crystal & case & method & remark & result \\
\hline
amorphous TiO2 with 4.1 OH per nm², carrying the product of O-H* + Ru(cymene)(chd) → O-Ru(cymene)(chd·H)* & reaction Ru(cymene)(chd·H)* + H2 → RuH(cymene)* + chd·H2, 1.46 nm² cell, gas at 10 Pa & transition-state theory on rev-vdW-DF2//r²SCAN+rVV10 & not checked against measurements; one patch of a glass that a learned potential made & Arrhenius activation energy for desorption of the gaseous product at 250 °C 0.71 eV; log10 of the desorption rate constant of the gaseous product in s⁻¹ at 250 °C 10.1 \\
amorphous SiO$_2$ with 4.1×10¹⁴ OH/cm² & reaction C6H15Si* + H2 → C6H16Si + H* at a full inhibitor layer of butyl(dimethylamino)dimethylsilane (bound by SiMe2(nBu)(NMe2) + H* → SiC6H15* + C2H7N; 2.1 per nm²), 1.45 nm² cell, gas at 10 Pa & transition-state theory on r²SCAN+rVV10 & this method missed its lab check on layers' densities and losses; one patch of a glass that a learned potential made; the slab has a lower form & log10 of the site-normalized net reaction rate in s⁻¹ at 150 °C, with competing channels neglected -28.4; log10 of the site-normalized net reaction rate in s⁻¹ at 250 °C, with competing channels neglected -22.5; log10 of the site-normalized net reaction rate in s⁻¹ at 350 °C, with competing channels neglected -18.6; log10 of the site-normalized net reaction rate in s⁻¹ at 450 °C, with competing channels neglected -15.7 \\
bare Cu(111) slab & reaction AlEt3 → C6H14Al* + H* (by C-H scission; AlEt3 = triethylaluminium) at a full inhibitor layer of butanethiol (bound by BuSH → C4H9S* + ½ H2; 6.1 per nm²), 1.48 nm² cell & rev-vdW-DF2//r²SCAN+rVV10 & not checked against measurements; a surface atom is drawn up, over an unknown barrier; from a constrained structure, not a true saddle & ΔE$_{TS}$ (vs. separated reactants) 2.61 eV; transition-state energy relative to the adsorbed state 3.07 eV; ΔE$_{TS}$, inhibited minus uninhibited surface, each at its best site 2.69 eV \\
bare (100) face of TiN & Mo(CO)6 adsorbed on a full inhibitor layer of trimethoxy(propyl)silane (bound by Si(nPr)(OMe)3 → SiC5H13O2* + CH3O*; 1.7 per nm²), less one molecule per cell,, 1.78 nm² cell & transition-state theory on rev-vdW-DF2//r²SCAN+rVV10 & not checked against measurements; the adsorbed precursor has a lower state, perhaps behind a barrier; with estimated vibrations & Arrhenius E$_{des}$ for intact molecular desorption at 250 °C 0.82 eV; lg(k$_{des}$/s⁻¹), molecular desorption, T = 150 °C 9.1; lg(k$_{des}$/s⁻¹), molecular desorption, T = 250 °C 11.0; lg(k$_{des}$/s⁻¹), molecular desorption, T = 350 °C 12.3 \\
a-Si$_3$N$_4$ with 4.3 F/nm² and 4.3 NH/nm² & reaction N-H* + Hf(MeCp)2Me(OMe) → N-Hf(MeCp)2Me* + MeOH (Hf(MeCp)2Me(OMe) = methoxo(methyl)bis(methylcyclopentadienyl)hafnium), 1.16 nm² cell & r²SCAN+rVV10 & this method missed its lab check on barriers; its edge-sharing tetrahedra may be unusually reactive; one patch of a glass that a learned potential made; the slab has a lower form & transition-state energy relative to the adsorbed state 1.22 eV; ΔE$_{TS}$ (vs. separated reactants) 0.19 eV \\
amorphous HfO2 with 6.7 OH per nm² & reaction C2H5S* + H2O → EtSH + OH* at a full inhibitor layer of ethanethiol (bound by EtSH + OH* → C2H5S* + H2O; 3.3 per nm²), 1.19 nm² cell, gas at 10 Pa & transition-state theory on rev-vdW-DF2//r²SCAN+rVV10 & r2SCAN+rVV10 missed its lab check on layers' densities and losses; one patch of a glass that a learned potential made; the reference surface relaxed to a lower form; the saddle may be that of another motion & log10 of the site-normalized net reaction rate in s⁻¹ at 150 °C, with competing channels neglected -0.9; log10 of the site-normalized net reaction rate in s⁻¹ at 250 °C, with competing channels neglected -0.7; log10 of the site-normalized net reaction rate in s⁻¹ at 350 °C, with competing channels neglected -0.6; log10 of the site-normalized net reaction rate in s⁻¹ at 450 °C, with competing channels neglected -0.5 \\
bare W(110) & reaction HfCl4 → HfCl3* + Cl* at a full inhibitor layer of phenylphosphonic acid (bound by PhPO3H2 → PC6H6O3* + ½ H2; 2.0 per nm²), 1.48 nm² cell & r²SCAN+rVV10 & not checked against measurements & ΔE$_{TS}$ (vs. separated reactants) -0.86 eV; transition-state energy relative to the adsorbed state 0.66 eV; ΔE$_{TS}$, inhibited minus uninhibited surface, each at its best site 2.16 eV; reaction energy to the adsorbed products, relative to the separated reactants -1.28 eV \\
bare Ru(0001) slab & tris(tert-butoxy)(hydroxy)silane adsorbed on a full inhibitor layer of butanethiol (bound by BuSH → C4H9S* + ½ H2; 5.7 per nm²), less one molecule per cell,, 1.57 nm² cell, gas at 10 Pa & transition-state theory on optB88-vdW//r²SCAN+rVV10 & not checked against measurements; with estimated vibrations & log10 of the equilibrium fractional coverage by the intact molecule at 250 °C, ignoring reactions -6.6 \\
hydroxylated rutile SnO2(110), with 4.7 terminal OH and 4.7 bridging OH per nm² & reaction O-[C3H9Si]* + MoO2Cl2 → O-MoOCl2(O[C3H9Si])* at a full inhibitor layer of (dimethylamino)trimethylsilane (bound by SiMe3(NMe2) + H* → SiC3H9* + C2H7N; 2.3 per nm²), less one molecule per cell,, 1.29 nm² cell & r²SCAN+rVV10 & not checked against measurements; sensitive to the slab's thickness & reaction energy to the adsorbed products, relative to the separated reactants -0.88 eV \\
bare Mo(110) & reaction C7H15F3NSi* → CH2* + C6H13F3NSi* at a full inhibitor layer of (dimethylamino)dimethyl(3,3,3-trifluoropropyl)silane (bound by SiMe2(C2H4CF3)(NMe2) → SiC7H15NF3* + ½ H2; 2.0 per nm²), 1.54 nm² cell & rev-vdW-DF2//r²SCAN+rVV10 & r2SCAN+rVV10 missed its lab check on layers' densities and losses; the products may lie far above their lowest places; the reference surface relaxed to a lower form & ΔE$_{rxn}$ to the adsorbed products -0.25 eV \\
distorted bare cubic TaN(100) surface & reaction Mo(cht)(CO)3 → Mo(cht)(CO)2* + CO* (Mo(cht)(CO)3 = tricarbonyl(cycloheptatriene)molybdenum), 1.54 nm² cell & RPBE//r²SCAN+rVV10 & not checked against measurements; a structure isn't fully relaxed; its electronic state is in doubt; the ideal slab's distortion is peculiar to this cell & reaction energy from the separated reactants to the adsorbed products, with the surface annealed -0.12 eV \\
bare (100) face of TiC & MoOCl4 adsorbed, 1.21 nm² cell & transition-state theory on r²SCAN+rVV10 & not checked against measurements & Arrhenius E$_{des}$ for intact molecular desorption at 250 °C 3.75 eV; log10 of the desorption prefactor of the molecularly adsorbed species in s⁻¹ at 250 °C 18.8; lg(k$_{des}$/s⁻¹), molecular desorption, T = 150 °C -26.0; lg(k$_{des}$/s⁻¹), molecular desorption, T = 250 °C -17.4; lg(k$_{des}$/s⁻¹), molecular desorption, T = 350 °C -11.6; lg(k$_{des}$/s⁻¹), molecular desorption, T = 450 °C -7.4 \\